DFT results

According to r2SCAN, CaIrSi2 [Cmcm, orthorhombic] has an Ir-d PDOS at the Fermi energy of 0.3875 per eV per Ir atom.
According to r2SCAN, Hf4Ir7Si6 [Im-3m, cubic] has an Ir-d PDOS at the Fermi energy of 0.1961 per eV per Ir atom.